Simulation summary

the Bethe-Salpeter equation for an X-ray absorption spectrum (on r2SCAN's bands) predicts that orthorhombic HoO(NO3) in Aem2, No. 39 has a N K-edge XANES first-peak cross section (BSE) of 7.11 Mb.
r2SCAN+rVV10 predicts that triclinic CsSb2S4 in P-1, No. 2 has a frequency of the lowest Γ-point optical mode of 44 cm^-1, a highest Γ-point phonon frequency including LO–TO splitting of 477 cm^-1 and an average polar-mode frequency ⟨ω⟩ of 77 cm^-1.
r²SCAN gives HfCoGa2 in I4mm an incompressibility of 155 GPa.
GGA-PBEsol gives hexagonal NbCrSi in P-62m, No. 189 a shear modulus of elasticity of 127 GPa and a Young's modulus E of 320 GPa.
G0W0 from r2SCAN gives tetragonal SrRh4Sb2 in P42/mnm, No. 136 an inelastic lifetime τ of 2 eV electrons in the G0W0 approximation of 4.8 fs, an electron λ_inel (2 eV, G₀W₀) of 2.3 nm, an electron λ_inel (5 eV, G₀W₀) of 1.19 nm, a quasihole lifetime at 2 eV from one-shot GW of 3.4 fs and a hole IMFP at 2 eV (G0W0) of 0.6 nm.
HSE predicts that Zn2Sn2AsP3 in C2 has a computed direct band gap of 1.40 eV.
r2SCANh gives HgBeSe2 in I-42d a computed direct band gap of 1.92 eV, a computed E_g^SOC of 1.83 eV, a mass per unit volume of 6.86 g/cc and an energy relative to competing phases of 26 meV per atom.
r2SCAN, quasi-harmonic to first order gives CaYZn10 in Pmmm a mean linear thermal expansion coefficient at 300 K from r2SCAN of 18.7 ppm/°C, a r2SCAN Grüneisen parameter γ at 300 K of 1.86 and a thermal pressure coefficient αK_T at 300 K calculated with r²SCAN of 4.42 MPa/K.
DD-RSH-CAM with spin-orbit coupling predicts that rhombohedral La3ScSe6 in R-3, No. 148 has a computed energy by which the lowest direct gap exceeds the band gap with the DD-RSH-CAM functional of 0.13 eV.
r²SCAN predicts that monoclinic Ca3AlN3 in P21/c, No. 14 has a clamped-ion dielectric permittivity ε(∞) of 5.27, a frequency of the lowest Γ-point optical mode of 85 cm^-1, a highest Γ-point phonon frequency including LO–TO splitting of 742 cm^-1, a lowest IR-active phonon frequency of 93 cm^-1 and a birefringence in the static limit of 0.84.
r²SCAN gives rhombohedral Mg2Sc3CrS8 in R-3m, No. 166 (remark: without scattering by spins) a lattice contribution to the thermal conductivity along a at 300 K (Boltzmann transport, r2SCAN functional) of 11.51 W/mK, a component of the lattice thermal conductivity tensor along b at 300 K (DFT-r2SCAN, BTE) of 11.51 W/mK, a c-axis phonon thermal conductivity κ_ph at T = 300 K (Boltzmann transport equation, r²SCAN meta-GGA) of 11.70 W/mK, a Tr(κ_L)/3 of the isotopically pure material at 300 K (BTE, r2SCAN functional) of 11.65 W/mK and a phonon thermal conductivity κ_ph in the direction where it is highest, from the Boltzmann equation with r2SCAN at 300 K of 11.70 W/mK.
vdW-DF-cx predicts that tetragonal Sb2OSe2 in P4/nmm, No. 129 has a ΔH_f of -0.56 eV atom⁻¹.